Calculations on molybdenum trioxide (space group No. 173) with HSEsol yield a net moment of 0.0 μB/atom.

Calculations on Sc2IrAl (space group Fm-3m) with r2SCAN yield a net moment of 0.0 μB/atom.

Calculations on C$_{4}$LaSr (space group No. 13) with r2SCAN yield a net moment of 0.0 μB/atom.

With r2SCAN+rVV10, we obtain for Sr2HfNbO6 (space group P21/c) a net moment of 0.0 μB/atom.